Simulation summary

| crystal | space group | method | remark | ΔE_mix vs. F-43m HfCoNiGa and F-43m ZrCoNiGa [meV atom⁻¹] |
|---|---|---|---|---|
| Co3 Ga3 Hf1 Ni3 Zr2 | Imm2, No. 44 | r²SCAN | doubtful: the cells may be in different spin or electronic states, so their differences needn't come from the stated change | -28.89 |